First-principles data

Compound	Symmetry	Case	Method	Result
Sc<sub>2</sub>Ni<sub>2</sub>Ge	Immm, no. 71	+3% biaxial (010) strain at constant perpendicular cell length	PET-OMAD-S (machine-learned potential)	E<sub>strain</sub> 21.38 meV atom⁻¹; average in-plane normal stress (+ tensile, − compressive) 6.994 GPa
Lu<sub>2</sub>PdAg	P4/mmm, no. 123	uniaxially strained by +1.5% along [110]	MACE-MPA-0 (machine-learned potential)	E<sub>strain</sub> 1.297 meV atom⁻¹; stress along the uniaxial loading direction (positive for tension) 1.295 GPa